- C16H14N4O3S (#2): r2SCAN+rVV10 average volume per atom 9.6 Å^3/atom
- xenon fluoride nitrate (#14): r2SCAN+rVV10 shifted to the HSE06 gap E_onset (direct absorption, α = 1/μm) 4.49 eV, calculated absorption edge offset above Eg 0.06 eV, E_onset (direct absorption, α = 10/μm) 4.59 eV, optical absorption coefficient for vertical transitions at a wavelength of 589 nm 0.00 per μm, theoretical maximum power conversion efficiency of a 0.5 μm thick solar cell from direct absorption 0.0 %
- Pd3Sn2Sb (palladium tin antimonide) (#63): r2SCAN single-crystal elastic constant C11 145 GPa, single-crystal elastic constant C12 105 GPa, single-crystal elastic constant C13 103 GPa, single-crystal elastic constant C22 143 GPa, single-crystal elastic constant C23 104 GPa, single-crystal elastic constant C33 146 GPa
- MnGaGe (manganese gallium germanide) (#129): r2SCAN Mn 3d orbital occupancy per atom 5.7, centroid of the occupied Mn 3d PDOS (EF = 0) -2.80 eV, Ga 4s orbital occupancy per atom 1.2, centroid of the occupied Ga 4s PDOS (EF = 0) -6.45 eV, Ga 4p orbital occupancy per atom 2.1, centroid of the occupied Ga 4p PDOS (EF = 0) -4.30 eV
- Ag7Te2S2 (#12): r2SCAN ⟨ε2^inter⟩ (800–2500 nm) 7.3
- K3Sb2Cl9 (#164): r2SCAN+rVV10 ⟨V_Bader⟩(K) 25.0 Å³, ⟨V_Bader⟩(Sb) 17.8 Å³, ⟨V_Bader⟩(Cl) 34.4 Å³
- Y3NiGa2Al3 (P-62m): r2SCAN CIELAB lightness L* 77, redness (a*) 2, colour coordinate b* 2, C* value in CIELAB color space 3
- Sc2Nb2C3 (scandium niobium carbide) (#12): r2SCAN ⟨V_Bader⟩(Sc) 11.0 Å³, ⟨V_Bader⟩(Nb) 15.2 Å³, ⟨V_Bader⟩(C) 13.9 Å³
- Pt3Ge (platinum germanide) (#63): r2SCAN D_calc 17.3 g cm⁻³
- CdBeO2 (cadmium beryllium oxide) (#122): GW (G0W0 from r2SCAN) calculated smallest valence-to-conduction band separation at the same k-point 3.49 eV, Z(VBM) 0.76, quasiparticle renormalization factor Z at the CBM 0.82, calculated electronic band gap Eg with SOC included 3.38 eV, calculated direct gap Eg,dir with spin-orbit coupling included 3.49 eV
- Na3Er2BiS6 (sodium erbium bismuth sulfide) (#12): r2SCAN average volume per atom 22.7 Å^3/atom
- Bi2MgNiO6 (bismuth magnesium nickel oxide) (#14): r2SCAN+U electric field gradient Vzz at Bi -17.5 ×10²¹ V/m², bismuth electric field gradient (EFG) asymmetry parameter 0.37, magnitude of e²qQ/h at the Bi site 179 MHz, position of the highest-frequency peak in the bismuth NQR spectrum 29.5 MHz, electric field gradient Vzz at Mg 0.78 ×10²¹ V/m², magnesium electric field gradient (EFG) asymmetry parameter 0.63
- Zr3C2 (zirconium carbide) (#12): r2SCAN reflectivity at 450 nm 37 %, reflectivity at 550 nm 44 %, reflectivity at 633 nm 44 %, reflectivity at 650 nm 45 %
- Sc2ZrCu3 (P4/mmm): r2SCAN mean Bader charge on scandium atoms 1.49 e, mean Bader charge on zirconium atoms 1.24 e, mean Bader charge on copper atoms -1.41 e
- Ca2PbCl6 (P-31m): r2SCAN+rVV10 ⟨V_Bader⟩(Ca) 13.0 Å³, ⟨V_Bader⟩(Pb) 24.6 Å³, ⟨V_Bader⟩(Cl) 34.3 Å³
- chromium(III) oxychloride (#59): HSE06 highest Cr on-site moment magnitude within atom-centered spheres 2.48 μB